Computed values

r2SCAN meta-GGA predicts that rhombohedral Zr3N in R-3c, rhombohedral has a volume-normalised absorption cross-section of a small spherical particle in water over 400–700 nm of 16 μm²/μm³ and a volume-normalised absorption cross-section of a small spherical particle in water over 700–1350 nm of 5.0 μm²/μm³.